formula	space group	system	functional	remark	result
ScAlO3 (scandium aluminate)	Pmn2_1	at the lattice parameters of GaAlO3	BLYP	-	computed lowest direct bandgap 3.513 eV
chalcopyrite-type NaPN2	-	-	DFT (PBEsol)	doubtful	hole effective mass (harmonic mean over directions) 1.488 m₀
Li2TlPO4	I-42m	-1.5% uniaxial strain along [100], other dimensions held	hybrid DFT (HSE06)	-	lowest Γ-point phonon frequency excluding acoustic modes (imaginary reported as negative) 44.97 cm⁻¹
BaCu2P4	Fddd	at the lattice parameters of BaAu2P4	TM	-	computed lowest direct bandgap 0.413 eV
NaHf2N3	P-3m1	-	DFT (PBEsol)	without LO-TO splitting	top zone-centre optical mode 640 cm⁻¹
Cu2CaSnSe3S	Cm	-	hybrid DFT (HSE06)	-	average electron effective mass 0.21 m₀
SrYZn4	Immm	-	rev-vdW-DF2	-	cell volume per atom 22.2 Å³ per atom
TiMo3	P4/mmm	-	DFT (r2SCAN)	-	Debye temperature derived from elastic moduli 385.6 K
InCu5Sn2	Amm2	-	hybrid DFT (HSE06)	-	computed band gap 0.00 eV
K6O2Te	P-31m	-	DFT (PBEsol)	-	single-crystal elastic constant C33 20.72 GPa; single-crystal elastic constant C44 8.19 GPa; ν_VRH 0.303; longitudinal sound velocity v_l (polycrystalline) 3.306 km s⁻¹; transverse sound velocity v_t of the polycrystalline aggregate 1.757 km s⁻¹; Debye temperature derived from elastic moduli 181.2 K
V6Mo	R-3	-	DFT (r2SCAN)	without LO-TO splitting	top zone-centre optical mode 257 cm⁻¹
Cd3S2Te	I-4m2	-	revPBE0	-	highest Γ-point phonon frequency of the simulation cell 269.9 cm⁻¹
MgZn4SSe4	I-4m2	under uniaxial strain of +2% in the [001] direction	DFT (PBEsol)	-	E_strained − E_unstrained 1.333 meV/atom; uniaxial stress (tension positive) 0.979 GPa
KNa2TlCl4	P2/m	-	HSE06+BSE	-	binding energy E_b of the lowest-energy direct exciton 1.000 eV; lowest bright exciton energy 3.882 eV; n_BSE(589 nm) 1.980
CdZnSe2	Pmc21	-	HSE12s	-	cell volume per atom 25.9 Å³ per atom
GaPSiS	P3m1	-	PBEsol on HSE06 bands + spin-orbit coupling	-	electron mobility averaged over all directions at 300 K 70.34 cm² V⁻¹ s⁻¹; electron mobility in the ab plane at 300 K 76.83 cm² V⁻¹ s⁻¹; μ_n (∥ c, T = 300 K) 57.37 cm² V⁻¹ s⁻¹; p-type carrier mobility at 300 K (orientational average) 114.9 cm² V⁻¹ s⁻¹; hole mobility in the ab plane at 300 K 35.16 cm² V⁻¹ s⁻¹; mobility of holes in the c direction at 300 K 274.3 cm² V⁻¹ s⁻¹
Th2N2ClF	R3m	-	SevenNet-0 (machine-learned potential)	-	cell volume per atom 19.2 Å³ per atom
SrH2PbO2BrCl	Cm	-	hybrid DFT (HSE06)	-	ρ_calc 4.791 g/cm^3; ⟨d_NN⟩ 1.780 Å; cell length a 11.56 Å; unit cell dimension b 4.039 Å; unit-cell edge length c 7.331 Å; interaxial angle β in the conventional cell 116.0 degrees
LiTiRhPb	F-43m	+0.5% uniaxial strain along [001]	MS-B86bl	-	cell volume per atom 16.1 Å³ per atom
BaPdO3	C2/m	-	OFR2	-	formation energy -1.63 eV per atom
Ti2Ni	I4/mmm	-	hybrid DFT (HSE06)	-	DOS within ~0.2 eV of E_F 0.525 states/eV per atom; ⟨v_F⟩ 5.023 10⁵ m/s
CsSbTe2	R-3m	-	hybrid DFT (HSE06)	-	formation energy -0.56 eV per atom
Hf6TeSe3	Amm2	-	r2SCAN+D3(BJ)	-	formation energy -0.99 eV per atom
NaScBi2O6	R3	biaxially strained by +1.5% in the (0001) plane	r2SCAN+D3(BJ)	-	E_strained − E_unstrained 4.286 meV/atom; average in-plane stress (tensile positive) 3.303 GPa